Computed values

Zr2ScAg (P4mm) / MACE-MPA-0 (machine-learned potential) (remark: without LO-TO splitting) / top optical phonon 164 cm-1
NbScSr2O6 (Fm-3m) / BEEF-vdW / lowest optical phonon at the zone centre (negative if imaginary) -140.7 cm⁻¹
InRh2Fe (P4/mmm), -1.5% uniaxial strain parallel to [100] / N12 / net moment 1.03 μB/atom
Mg2SSe (I-42d) / r2SCAN meta-GGA / lowest optical phonon at the zone centre (negative if imaginary) 97.46 cm⁻¹ / mean lattice thermal conductivity at 300 K 14.41 W/(m K) / lattice thermal conductivity across the c axis at 300 K 14.48 W/(m K) / lattice thermal conductivity along the c axis at 300 K 14.26 W/(m K) / mean lattice thermal conductivity at 300 K with a single isotope of each element 15.15 W/(m K)
CsRbGeBr4 (I4mm), +2% biaxial strain in the (110) plane / DFT (PBEsol) / computed band gap 1.04 eV
PbSnCu4Te6 (Cm) / DFT (PBEsol) / density of states within about 0.4 eV of the Fermi level 0.381 states/eV per atom / shear modulus (Hill average) 16.85 GPa / Young's modulus (Hill average) 45.63 GPa / highest zone-centre vibration of the computed cell 186.3 cm⁻¹ / energy of mixing from Cu2SnTe3 and Cu2PbTe3 in the Imm2 structure -1.043 meV/atom / Poisson's ratio (Hill average) 0.354
CuNa5O4 (C2/m) / DFT (PBEsol) (remark: doubtful) / static permittivity 9.1
In4Al2As3Bi3 (P3m1) / DFT (PBEsol) / shear modulus (Hill average) 16.60 GPa / Young's modulus (Hill average) 44.34 GPa / elastic constant C11 63.85 GPa / elastic constant C12 35.60 GPa / elastic constant C13 30.03 GPa / elastic constant C33 88.10 GPa